crystal, system, theory, remark, zero-point energy change upon adsorption prior to reaction [eV], ZPE correction to the reaction energy (separated reactants → separated products) [eV]
Si(111) terminated with one H per outermost Si atom, "etch step (*Si)SiBr3 + Br(g) → *Si• + SiBr4(g) (Br• breaking the last Si-Si back bond), 1.15 nm² surface cell", r²SCAN+rVV10, without the halogen atom's spin-orbit coupling, 0.01, 0.01